Simulation summary

Calculations on monoclinic (P21/c) ZrO2 with Ti on 12.5% of the cation sites (clamped to the polar phase's (001) plane at -2% biaxial strain, in its own lowest orientation, one quasi-random Zr28Ti4O64 cell) with r2SCAN+rVV10 yield an average transverse effective charge Z*_T of Ti of 5.24 e, an average transverse effective charge Z*_T of Zr of 5.36 e and an average transverse effective charge Z*_T of O of -2.67 e.